DFT results

1. tetragonal AlAsO4 (aluminum arsenate) [#82]: DFT (r2SCAN) calculated band gap 5.4 eV
2. tetragonal RhNbO4 [#109]: DFT-PBE calculated band gap 0.9 eV
3. rhombohedral Pa2Mo2O11 [#166]: hybrid DFT (HSE06) calculated band gap 4.6 eV
4. monoclinic CsNp2O7 [#4]: DFT (r2SCAN) calculated band gap 0.6 eV
5. rhombohedral Ca2Ag3Bi3S8 [#166]: hybrid DFT (HSE06) calculated band gap 1.3 eV
6. Rb2LiIrI6 [P-3m1]: r2SCAN+rVV10 calculated band gap 1.7 eV
7. cubic Mn2HfIn [#225]: DFT (r2SCAN) calculated band gap 0.0 eV
8. Ba2Mn3FeGe4 [P42/nnm]: DFT (r2SCAN) calculated band gap 0.0 eV
9. tetragonal Ba2VF6 [#139]: r2SCAN+U calculated band gap 3.0 eV
10. tetragonal Cs2KAuO2 [#136]: hybrid DFT (HSE06) calculated band gap 2.7 eV
11. orthorhombic CrB (chromium monoboride) [#63]: DFT-PBE calculated band gap 0.0 eV [lab value: band gap = 0 eV (orthorhombic, Bf type, metallic, no gap)]
12. tetragonal In2GaF5 [#123]: DFT (r2SCAN) calculated band gap 3.1 eV